Task: estimate the DFT (PBEsol) result for vanadium replacing manganese in Cu2Sb-type manganese aluminum germanide (1 out of 8).
Answer: substitution energy 0.13 eV

Q: What does HSE06 hybrid DFT give for O substituting for C in Nb4ZnAlC2 in P-6m2 (1 in 8)?
A: The substitution energy is -0.92 eV.

Task: estimate the r2SCAN+SOC result for zirconium replacing calcium (next to 8 In, 3 Pt and 2 Sn) in Ca<sub>2</sub>Pt<sub>2</sub>In<sub>3</sub>Sn in Cm, #8 (1 out of 8) (remark: doubtful: it includes the strain energy of another functional's geometry).
Answer: substitution energy 1.08 eV

Q: What does rev-vdW-DF2 give for silicon replacing aluminum in CoAl<sub>2</sub> in P4/mmm, #123 (1 out of 16) (remark: doubtful: it includes the strain energy of another functional's geometry)?
A: The substitution energy is 0.27 eV.

Task: estimate the vdW-DF2 result for As substituting for Sb (5-fold site) in CuTi2Sb3 in P-4m2 (1 in 12) (remark: doubtful: it includes the strain energy of another functional's geometry).
Answer: substitution energy -0.41 eV

Q: What does r2SCAN meta-GGA give for Sc substituting for Ba in 2H-BaNiO3 in P63/mmc (1 in 6)?
A: The substitution energy is 0.04 eV.

Task: estimate the r2SCAN+rVV10 result for palladium replacing titanium (5-fold site) in titanium dioxide(B) (1 out of 12) (remark: doubtful: it includes the strain energy of another functional's geometry).
Answer: substitution energy 9.57 eV

Task: estimate the MACE-MPA-0+D3(BJ) (machine-learned potential) result for chlorine replacing selenium in CdHg<sub>2</sub>S<sub>2</sub>Se in C2, #5 (1 out of 4).
Answer: substitution energy -0.56 eV

Q: What does r2SCAN meta-GGA give for tin replacing indium (site 4 of 6) in Au<sub>5</sub>Ag<sub>2</sub>In<sub>6</sub>Sb<sub>2</sub> in P1, #1 (1 out of 12)?
A: The substitution energy is 0.38 eV.

Q: What does DFT (PBEsol) give for platinum replacing cobalt in MnFe<sub>2</sub>Co<sub>2</sub>Ni<sub>7</sub> in P4/mmm, #123 (1 out of 8)?
A: The substitution energy is -0.36 eV.

Q: What does DFT-LDA give for Ca substituting for Ba in BaIrGe in P213 (1 in 8) (remark: doubtful: it includes the strain energy of another functional's geometry)?
A: The substitution energy is 0.02 eV.

Task: estimate the WC result for copper replacing silver (site 2 of 4) in Ag<sub>4</sub>HgGe<sub>2</sub>S<sub>7</sub> in Cc, #9 (1 out of 8).
Answer: substitution energy -0.31 eV

Q: What does MACE-MPA-0 (machine-learned potential) give for Al substituting for Cr in Cr2GaN in P63/mmc (1 in 16)?
A: The substitution energy is -0.12 eV.

Q: What does PET-MAD-S 1.6 (machine-learned potential) give for aluminum replacing boron in BaAg<sub>2</sub>BSe<sub>4</sub> in I-42m, #121 (1 out of 4)?
A: The substitution energy is -2.05 eV.

Task: estimate the DFT (PBEsol) result for ruthenium replacing indium in hexagonal InGaO<sub>3</sub> in P6<sub>3</sub>/mmc, #194 (1 out of 6).
Answer: substitution energy 2.63 eV

Q: What does BEEF-vdW give for copper replacing platinum (next to 2 Mo, 6 Ni and 4 Pt) in MoPt<sub>6</sub>Ni<sub>5</sub> in Cmmm, #65 (1 out of 18) (remark: doubtful: it includes the strain energy of another functional's geometry)?
A: The substitution energy is 0.30 eV.